DFT results

formula  symmetry  case  functional  result
AgAlSiSe4  I-4  +2% uniaxial strain along [001], other dimensions held  DFT-r2SCAN  average distance from each atom to its closest neighbor 2.368 angstrom; min. Si–1NN distance 2.297 angstrom; d_max from Si to its first coordination shell 2.297 angstrom
K2CaH3F  Immm  +1% biaxial strain in the (001) plane, other dimensions held  DFT-HSE06  average distance from each atom to its closest neighbor 2.374 angstrom; min. H–1NN distance 2.226 angstrom; d_max from H to its first coordination shell 2.292 angstrom
tetragonal CuSnZr2  P4/mmm  fixed Ti2CuSn cell  DFT-r2SCAN  average distance from each atom to its closest neighbor 2.808 angstrom; Zr-site bond length averaged over the 12 nearest neighbours 2.854 angstrom
Mo2W5  R-3m  on the lattice of Ta2W5  DFT-r2SCAN  average distance from each atom to its closest neighbor 2.768 angstrom; Mo-site bond length averaged over the 8 nearest neighbours 2.772 angstrom
tetragonal ordered Zn0.25Hg0.75Se  I-42m  fixed CdHg3Se4 cell  DFT-r2SCAN  average distance from each atom to its closest neighbor 2.595 angstrom; Zn-site bond length averaged over the 4 nearest neighbours 2.515 angstrom
orthorhombic BiHf2NaO6  Imm2  +2% strain along [001], no Poisson relaxation  DFT-HSE06  average distance from each atom to its closest neighbor 2.117 angstrom; min. Bi–1NN distance 2.280 angstrom; d_max from Bi to its first coordination shell 2.819 angstrom
Sm6IrO12  R-3  on the lattice of La6IrO12  DFT-PBEsol  average distance from each atom to its closest neighbor 2.174 angstrom; Sm-site bond length averaged over the 7 nearest neighbours 2.471 angstrom
tetragonal CoZr5  P4/mmm  +3% shear, axes [100] and [001]  DFT-r2SCAN  average distance from each atom to its closest neighbor 2.925 angstrom; min. Zr–1NN distance 2.704 angstrom; d_max from Zr to its first coordination shell 3.244 angstrom